CuRuCa$_2$O$_6$ in R3 was studied in MACE-MPA-0 (machine-learned potential), where its arithmetic mean of the Voigt and Reuss shear moduli equals 24.30 GPa, its isotropic Young's modulus in the Voigt–Reuss–Hill (VRH) scheme equals 67.58 GPa, its elastic stiffness coefficient c$_{11}$ equals 189.9 GPa, its elastic stiffness coefficient c$_{12}$ equals 118.2 GPa, its elastic stiffness coefficient c$_{13}$ equals 64.10 GPa and its elastic stiffness coefficient c$_{33}$ equals 113.0 GPa.
Within Stillinger-Weber (force field), Hg$_2$Cd$_4$S$_5$Se in P3m1 is found to have an arithmetic mean of the Voigt and Reuss shear moduli of 33.19 GPa, an isotropic Young's modulus in the Voigt–Reuss–Hill (VRH) scheme of 84.19 GPa, an elastic stiffness coefficient c$_{11}$ of 107.7 GPa, an elastic stiffness coefficient c$_{12}$ of 38.49 GPa, an elastic stiffness coefficient c$_{13}$ of 35.17 GPa and an elastic stiffness coefficient c$_{33}$ of 112.5 GPa.
Within PET-MAD-S 1.6 (machine-learned potential), AgPt$_2$Sc in P4/mmm is found to have an arithmetic mean of the Voigt and Reuss shear moduli of 66.02 GPa, an isotropic Young's modulus in the Voigt–Reuss–Hill (VRH) scheme of 173.2 GPa, an elastic stiffness coefficient c$_{11}$ of 215.1 GPa, an elastic stiffness coefficient c$_{12}$ of 114.9 GPa, an elastic stiffness coefficient c$_{13}$ of 120.6 GPa and an elastic stiffness coefficient c$_{33}$ of 241.0 GPa.
Within EAM (force field), mu-phase Ni$_6$Ta$_7$ is found to have an arithmetic mean of the Voigt and Reuss shear moduli of 40.76 GPa, an isotropic Young's modulus in the Voigt–Reuss–Hill (VRH) scheme of 112.1 GPa, an elastic stiffness coefficient c$_{11}$ of 233.2 GPa, an elastic stiffness coefficient c$_{12}$ of 123.3 GPa, an elastic stiffness coefficient c$_{13}$ of 96.77 GPa and an elastic stiffness coefficient c$_{33}$ of 245.3 GPa.
Within PET-OMAD-S (machine-learned potential), Zr$_5$NbN$_5$ in C2/m is found to have an arithmetic mean of the Voigt and Reuss shear moduli of 100.4 GPa, an isotropic Young's modulus in the Voigt–Reuss–Hill (VRH) scheme of 260.3 GPa, a Hill-averaged Poisson ratio of 0.296, a longitudinal wave speed c$_L$ in a polycrystal of 6.833 km s⁻¹, an aggregate shear-wave velocity V$_S$ of 3.679 km s⁻¹ and a Debye temperature from elastic constants of 525.6 K.
Within SevenNet-l3i5 (machine-learned potential), Cu$_2$PdIr$_3$ in P4mm is found to have an arithmetic mean of the Voigt and Reuss shear moduli of 65.50 GPa, an isotropic Young's modulus in the Voigt–Reuss–Hill (VRH) scheme of 176.2 GPa, an elastic stiffness coefficient c$_{11}$ of 315.6 GPa, an elastic stiffness coefficient c$_{12}$ of 116.8 GPa, an elastic stiffness coefficient c$_{13}$ of 166.4 GPa and an elastic stiffness coefficient c$_{33}$ of 198.3 GPa.
Within SevenNet-0 (machine-learned potential), Sc$_4$SeO$_2$ in R-3m (remark: doubtful: it relaxed to a cell whose proportions differ from the given one's by over 8%) is found to have an arithmetic mean of the Voigt and Reuss shear moduli of 40.41 GPa, an isotropic Young's modulus in the Voigt–Reuss–Hill (VRH) scheme of 112.9 GPa, an elastic stiffness coefficient c$_{11}$ of 217.9 GPa, an elastic stiffness coefficient c$_{12}$ of 147.4 GPa, an elastic stiffness coefficient c$_{13}$ of 161.8 GPa and an elastic stiffness coefficient c$_{33}$ of 303.0 GPa.
LiCuBi2O2S2 in P-4m2 was studied in rev-vdW-DF2, where its arithmetic mean of the Voigt and Reuss shear moduli equals 39.24 GPa, its isotropic Young's modulus in the Voigt–Reuss–Hill (VRH) scheme equals 101.5 GPa, its elastic stiffness coefficient c$_{11}$ equals 152.5 GPa, its elastic stiffness coefficient c$_{12}$ equals 66.77 GPa and its elastic stiffness coefficient c$_{13}$ equals 55.17 GPa.
Within DFT-PBEsol, NbLaBa$_2$O$_6$ in C2/m is found to have an arithmetic mean of the Voigt and Reuss shear moduli of 42.92 GPa, an isotropic Young's modulus in the Voigt–Reuss–Hill (VRH) scheme of 116.0 GPa, a Hill-averaged Poisson ratio of 0.351, a longitudinal wave speed c$_L$ in a polycrystal of 5.439 km s⁻¹ and an aggregate shear-wave velocity V$_S$ of 2.603 km s⁻¹.
Sn$_4$AgAuCuCo in Cm was studied in PET-OMat-S (machine-learned potential), where its arithmetic mean of the Voigt and Reuss shear moduli equals 24.55 GPa, its isotropic Young's modulus in the Voigt–Reuss–Hill (VRH) scheme equals 66.48 GPa, its Hill-averaged Poisson ratio equals 0.354, its longitudinal wave speed c$_L$ in a polycrystal equals 3.468 km s⁻¹, its aggregate shear-wave velocity V$_S$ equals 1.647 km s⁻¹ and its Debye temperature from elastic constants equals 200.9 K.
Within PET-OMat-S (machine-learned potential), ZnNiFe$_2$C in P4/mmm (at the lattice parameters of Fe$_2$NiZnN) is found to have an arithmetic mean of the Voigt and Reuss shear moduli of 77.76 GPa, an isotropic Young's modulus in the Voigt–Reuss–Hill (VRH) scheme of 201.5 GPa, an elastic stiffness coefficient c$_{11}$ of 333.7 GPa, an elastic stiffness coefficient c$_{12}$ of 98.76 GPa, an elastic stiffness coefficient c$_{13}$ of 75.83 GPa and an elastic stiffness coefficient c$_{33}$ of 311.8 GPa.
Pt$_3$CoFe$_4$ in P4/mmm was studied in PET-OMat-S (machine-learned potential), where its arithmetic mean of the Voigt and Reuss shear moduli equals 77.41 GPa, its isotropic Young's modulus in the Voigt–Reuss–Hill (VRH) scheme equals 205.3 GPa, its elastic stiffness coefficient c$_{11}$ equals 306.3 GPa, its elastic stiffness coefficient c$_{12}$ equals 100.9 GPa, its elastic stiffness coefficient c$_{13}$ equals 171.7 GPa and its elastic stiffness coefficient c$_{33}$ equals 277.9 GPa.
Mg4CdSe2Te3 in R3m was studied in PET-OMat-S (machine-learned potential), where its arithmetic mean of the Voigt and Reuss shear moduli equals 12.96 GPa, its isotropic Young's modulus in the Voigt–Reuss–Hill (VRH) scheme equals 34.84 GPa, its elastic stiffness coefficient c$_{11}$ equals 57.55 GPa, its elastic stiffness coefficient c$_{12}$ equals 28.75 GPa, its elastic stiffness coefficient c$_{13}$ equals 24.24 GPa and its elastic stiffness coefficient c$_{33}$ equals 66.70 GPa.
Within MACE-MPA-0 (machine-learned potential), AlFe$_3$N$_4$ in R3m is found to have an arithmetic mean of the Voigt and Reuss shear moduli of 47.75 GPa, an isotropic Young's modulus in the Voigt–Reuss–Hill (VRH) scheme of 126.0 GPa, an elastic stiffness coefficient c$_{11}$ of 224.3 GPa, an elastic stiffness coefficient c$_{12}$ of 115.8 GPa, an elastic stiffness coefficient c$_{13}$ of 58.02 GPa and an elastic stiffness coefficient c$_{33}$ of 166.4 GPa.
FeZr$_2$Si$_2$ in C2/m was studied in PET-OMat-S (machine-learned potential), where its arithmetic mean of the Voigt and Reuss shear moduli equals 96.87 GPa, its isotropic Young's modulus in the Voigt–Reuss–Hill (VRH) scheme equals 240.7 GPa, its Hill-averaged Poisson ratio equals 0.242, its longitudinal wave speed c$_L$ in a polycrystal equals 6.853 km s⁻¹, its aggregate shear-wave velocity V$_S$ equals 3.996 km s⁻¹ and its Debye temperature from elastic constants equals 522.4 K.
Within MACE-MPA-0 (machine-learned potential), Pd$_2$BaTe$_4$ in P2$_1$/m is found to have an arithmetic mean of the Voigt and Reuss shear moduli of 8.02 GPa, an isotropic Young's modulus in the Voigt–Reuss–Hill (VRH) scheme of 21.55 GPa, a Hill-averaged Poisson ratio of 0.344, a longitudinal wave speed c$_L$ in a polycrystal of 2.300 km s⁻¹, an aggregate shear-wave velocity V$_S$ of 1.123 km s⁻¹ and a Debye temperature from elastic constants of 118.2 K.
Within HSE06+D3, Ne in P63/mmc (at 1.5 GPa) (remark: doubtful: the result may have an error that comes from the set-up or the analysis) is found to have an arithmetic mean of the Voigt and Reuss shear moduli of 3.96 GPa, an isotropic Young's modulus in the Voigt–Reuss–Hill (VRH) scheme of 10.77 GPa, an elastic stiffness coefficient c$_{11}$ of 17.95 GPa and an elastic stiffness coefficient c$_{12}$ of 12.71 GPa.
CdS in P42/mnm was studied in GAM, where its arithmetic mean of the Voigt and Reuss shear moduli equals 14.71 GPa, its isotropic Young's modulus in the Voigt–Reuss–Hill (VRH) scheme equals 39.77 GPa, its elastic stiffness coefficient c$_{11}$ equals 57.12 GPa, its elastic stiffness coefficient c$_{12}$ equals 34.01 GPa and its elastic stiffness coefficient c$_{13}$ equals 36.45 GPa. When CdS (P63mc) is measured, the shear modulus is 15 GPa and the Young's modulus is 45 GPa.
VTa$_2$ in I4/mmm was studied in SevenNet-0 (machine-learned potential), where its arithmetic mean of the Voigt and Reuss shear moduli equals 30.35 GPa, its isotropic Young's modulus in the Voigt–Reuss–Hill (VRH) scheme equals 86.84 GPa, its elastic stiffness coefficient c$_{11}$ equals 268.0 GPa, its elastic stiffness coefficient c$_{12}$ equals 184.2 GPa, its elastic stiffness coefficient c$_{13}$ equals 195.3 GPa and its elastic stiffness coefficient c$_{33}$ equals 212.5 GPa.
Within MACE-MPA-0 (machine-learned potential), CuTlSe2 in P-4m2 is found to have an arithmetic mean of the Voigt and Reuss shear moduli of 11.03 GPa, an isotropic Young's modulus in the Voigt–Reuss–Hill (VRH) scheme of 30.44 GPa, an elastic stiffness coefficient c$_{11}$ of 63.47 GPa, an elastic stiffness coefficient c$_{12}$ of 26.68 GPa, an elastic stiffness coefficient c$_{13}$ of 36.95 GPa and an elastic stiffness coefficient c$_{33}$ of 52.63 GPa.
Cu$_3$Au$_4$Co in P3m1 was studied in EAM (force field), where its arithmetic mean of the Voigt and Reuss shear moduli equals 33.37 GPa, its isotropic Young's modulus in the Voigt–Reuss–Hill (VRH) scheme equals 93.22 GPa, its elastic stiffness coefficient c$_{11}$ equals 202.1 GPa, its elastic stiffness coefficient c$_{12}$ equals 145.5 GPa, its elastic stiffness coefficient c$_{13}$ equals 113.3 GPa and its elastic stiffness coefficient c$_{33}$ equals 207.9 GPa.
Within PET-OMAD-S (machine-learned potential), HgPbSSe in P2/m is found to have an arithmetic mean of the Voigt and Reuss shear moduli of 21.91 GPa, an isotropic Young's modulus in the Voigt–Reuss–Hill (VRH) scheme of 58.61 GPa, a Hill-averaged Poisson ratio of 0.338, a longitudinal wave speed c$_L$ in a polycrystal of 3.169 km s⁻¹, an aggregate shear-wave velocity V$_S$ of 1.569 km s⁻¹ and a Debye temperature from elastic constants of 181.3 K.
Mn$_3$CeB$_2$ in P6/mmm was studied in PET-OMat-S (machine-learned potential), where its arithmetic mean of the Voigt and Reuss shear moduli equals 77.67 GPa, its isotropic Young's modulus in the Voigt–Reuss–Hill (VRH) scheme equals 199.0 GPa, its elastic stiffness coefficient c$_{11}$ equals 236.6 GPa, its elastic stiffness coefficient c$_{12}$ equals 136.1 GPa, its elastic stiffness coefficient c$_{13}$ equals 87.24 GPa and its elastic stiffness coefficient c$_{33}$ equals 267.9 GPa.
Within SevenNet-0 (machine-learned potential), BaMgAl3 in I-4m2 is found to have an arithmetic mean of the Voigt and Reuss shear moduli of 11.76 GPa, an isotropic Young's modulus in the Voigt–Reuss–Hill (VRH) scheme of 31.79 GPa, an elastic stiffness coefficient c$_{11}$ of 51.66 GPa, an elastic stiffness coefficient c$_{12}$ of 18.98 GPa, an elastic stiffness coefficient c$_{13}$ of 32.82 GPa and an elastic stiffness coefficient c$_{33}$ of 53.54 GPa.